{"formula": "NbW2S3Te3", "sg": "Cm", "case": "two-dimensional (2D) nanosheet, 2 ML", "xc": "rev-vdW-DF2", "density of electronic states g(E) within roughly 0.2 eV on either side of the Fermi level [states/eV per atom]": 0.422}
{"formula": "hexagonal magnesium diboride", "xc": "HSE06 hybrid DFT", "density of electronic states g(E) within roughly 0.4 eV on either side of the Fermi level [states/eV per atom]": 0.190}
{"formula": "NiBi2F8", "case": "neutral vacancy on the F sublattice (V_F) (next to 1 Ni) in a sheet, 33-atom simulation cell", "xc": "r²SCAN+rVV10", "remark": "doubtful", "E_vac − E_CBM [eV]": 4.80}
{"formula": "Hf3Zr3VBi2", "sg": "P31m", "case": "Ti substituting for Zr, 1 in 9", "xc": "DFT (PBEsol)", "energy of substitution [eV]": 0.56}
{"formula": "MgIn8", "case": "(001)-oriented film, ~10 Å thick, outermost In replaced by Ga", "xc": "GAM", "remark": "doubtful", "workfunction [eV]": 3.86}
{"formula": "NbAu(1 0 0) surface", "sg": "Cmme", "case": "7.2 Å thick", "xc": "r2SCAN meta-GGA", "average nearest-neighbor distance [Å]": 2.766, "film thickness (nucleus to nucleus) [Å]": 6.096, "minimum distance between any two atoms [Å]": 2.699}
{"formula": "Ca2AuGa(0 1 0) surface", "sg": "Amm2", "case": "4.1 Å thick", "xc": "r2SCAN meta-GGA", "E_surf [J m⁻²]": 0.71}
{"formula": "CaRhGa3", "sg": "I4mm", "case": "Si incorporated on the Ga sublattice (Si_Ga) (8-fold site), 1 of 15 replaced", "xc": "r2SCAN meta-GGA", "density of electronic states g(E) within roughly 0.4 eV on either side of the Fermi level [states/eV per atom]": 0.443}